First-principles data

r2SCAN meta-GGA run on IrNiGe₂ (space group Pmn2₁, No. 31), (001) facet, no spin finished: surface energy γ = 1.71 J m-2
r2SCAN+rVV10 run on beta-Mg3As2 (space group P-3m1), (0001) surface finished: surface energy γ = 0.80 J m-2
r2SCAN meta-GGA run on Zr15GeO32 (space group P1), (111) surface finished: surface energy γ = 1.19 J m-2
HSEsol run on Zn₇CdMg₂₄Te₃₂ (space group P4̄3m, No. 215) finished: calculated electronic band gap Eg with SOC included = 2.42 eV, mass per unit volume = 4.24 g/cm^3, energy above the lowest-energy combination of other phases = 13 meV per atom